DFT results

Mo5Pt4 (I4/mmm) by DFT (PBEsol) (remark: without LO-TO splitting) -> top zone-centre optical mode 238 cm^-1
RhAg$_2$In (P4/mmm, no. 123), neutral Ag vacancy defect, 32-atom cell by vdW-DF -> average DOS within approximately ±0.4 eV of the Fermi level 0.298 states/eV per atom
In$_6$NAs$_5$ (Cm, no. 8) by DFT (PBEsol) -> lattice constant a 7.186 Å, unit-cell edge length b 12.54 Å, c 7.192 Å
PtNi5Al6 (Pmmm), neutral Ni vacancy (site 1 of 3), 24-atom cell, from the pure elements by DFT (PBEsol) -> E$_{form}$ 1.1 eV